HfPd5Pt6 (space group P2/m) was studied in DFT-r2SCAN, where its L* equals 86, its redness (a*) equals -1, its b* value equals 6 and its chroma C* equals 6.
Within r²SCAN+U+rVV10, Co(H2PO4)2·2H2O (space group P2_1/c) is found to have a Vzz(Co) of -10.4 ×10²¹ V/m², a ηQ(Co) of 0.49, a size of the Co NMR quadrupolar coupling CQ of 105 MHz, a highest-frequency Co NQR line of 22.0 MHz, a Vzz(P) of 3.16 ×10²¹ V/m² and a ηQ(P) of 0.96.
Within DFT-r2SCAN, Ag2Ir3O8 (space group C2/m) is found to have a density of electronic states at εF of 0.41 per eV per atom.
Within DFT-HSE06, C8H12MnN10O2 (space group Cc) is found to have a theoretical bandgap of 4.46 eV.
Pd5Sn (space group C2/m) was studied in DFT-r2SCAN, where its average interband contribution to Im(ε) in the 800–2500 nm range equals 46.
CaCd3O4 (space group Cmmm) was studied in r²SCAN shifted to the HSE06 gap, where its RI (long-wavelength limit) equals 2.14, its high-frequency dielectric constant equals 4.58, its 589 nm refractive index equals 2.25, its Δn (long-wavelength limit) equals 0.006, its Δn(589 nm) equals 0.006 and its optical absorption edge at 1 μm⁻¹ (direct transitions only) equals 2.62 eV.
Within DFT-r2SCAN, SrCo3Si7 (space group R-3c) is found to have a density of electronic states at εF of 0.24 per eV per atom.
Within DFT-r2SCAN, NaDySiO4 (space group Pnma) is found to have an electron DOS effective mass of 0.51 m0, an effective density of states at the conduction band edge at room temperature of 9.2e+18 cm^-3, a gap to the next-higher conduction band of 0.92 eV, a valence-band hole effective mass of 3.2 m0, a hole DOS mass mdh of 6.7 m0 and an effective density of states in the valence band at room temperature of 4.4e+20 cm^-3.
Within r²SCAN+rVV10 shifted to the HSE06 gap, MgGeTe2 (space group R-3m) is found to have a refractive index at 589 nm (E ⊥ c) of 6.17 and a refractive index n in the crystallographic c direction at λ = 589 nm of 5.57.
Within r²SCAN+rVV10, Y4Te7 (space group P-42m) is found to have a cell volume per atom of 29.9 A^3/atom.
K6HgO2 (space group P-31m) was studied in r²SCAN+rVV10, where its number of 3p electrons per potassium atom in filled states equals 5.9, its centre of gravity of the occupied K 3p states with respect to the Fermi energy equals -14.72 eV, its number of 5d electrons per mercury atom in filled states equals 10, its centre of gravity of the occupied Hg 5d states with respect to the Fermi energy equals -7.78 eV, its number of 2p electrons per oxygen atom in filled states equals 5.4 and its centre of gravity of the occupied O 2p states with respect to the Fermi energy equals -1.51 eV.
ZrTi3In3 (space group P6_3/m) was studied in DFT-r2SCAN, where its number of 5p electrons per indium atom in filled states equals 2.3 and its centre of gravity of the occupied In 5p states with respect to the Fermi energy equals -2.88 eV.